Simulation summary

1. Hf3Zr2O10 (space group R-3m): PET-OMat-S (machine-learned potential) bulk modulus 239 GPa
2. monoclinic ScRb2SbSe4 (space group P2/m): SevenNet-0 (machine-learned potential) bulk modulus 31 GPa
3. orthorhombic Al2Ga3ScN6 (space group C222): DFT-PBEsol bulk modulus 183 GPa
4. hexagonal NiPd5 (space group P-62m): DFT-PBEsol bulk modulus 202 GPa
5. tetragonal ordered LaIr2Ge0.5Sn1.5 (space group P-4m2): PET-MAD-S 1.6 (machine-learned potential) bulk modulus 122 GPa
6. cubic PdErAs (space group F-43m): PET-OMat-S (machine-learned potential) bulk modulus 98 GPa
7. rhombohedral Al3Ga4N4As3 (space group R3m): PET-OMAD-S (machine-learned potential) bulk modulus 102 GPa
8. MnGa2SbO8 (space group Cmmm): PET-OMat-S (machine-learned potential) bulk modulus 170 GPa
9. hexagonal ordered Ga0.5Al0.5Te (space group P-6m2): rev-vdW-DF2 bulk modulus 24 GPa
10. GeSSe (space group P63mc): r2SCAN+rVV10 bulk modulus 39 GPa
11. cubic BaRbP (space group F-43m): PET-OMAD-S (machine-learned potential) bulk modulus 20 GPa
12. tetragonal Al2CuTi (space group P4/mmm): DFT-PBEsol bulk modulus 126 GPa
13. La2Rh4FeSb3 (space group P-4m2): DFT-r2SCAN bulk modulus 123 GPa
14. trigonal ScGaIn4N6 (space group P3): SevenNet-l3i5+D3(BJ) (machine-learned potential) bulk modulus 136 GPa
15. trigonal Ni2Fe7 (space group P-3m1): rVV10 bulk modulus 175 GPa
16. orthorhombic SnY4PTe2 (space group Imma), C2/m configuration, 62% heteroatomic pairs: DFT-PBEsol bulk modulus 69 GPa
17. tetragonal TlAuSc2 (space group P4/mmm): PET-MAD-S 1.6 (machine-learned potential) bulk modulus 83 GPa
18. orthorhombic Zn6TiLu5 (space group Immm), at the lattice parameters of Y5TiZn6: MACE-MPA-0 (machine-learned potential) bulk modulus 49 GPa
19. bcc Sr: PBEsol+D3(BJ) bulk modulus 14 GPa; vs expt.: Sr (Fm-3m): bulk modulus = 12.1 GPa (isothermal, piston-cylinder compression)
20. Ni3CoPt4 (space group C2/m): PET-OMat-S (machine-learned potential) bulk modulus 203 GPa
21. trigonal MnCaF6 (space group P312): DFT-r2SCAN bulk modulus 46 GPa
22. orthorhombic NiIrMnCr (space group Pmmm): DFT-r2SCAN (remark: not the ground state; doubtful) bulk modulus 303 GPa
23. rhombohedral HgMn2C (space group R-3m): PET-OMat-S (machine-learned potential) bulk modulus 102 GPa
24. tetragonal Ni2PtCu5 (space group I4/mmm): DFT-PBEsol bulk modulus 199 GPa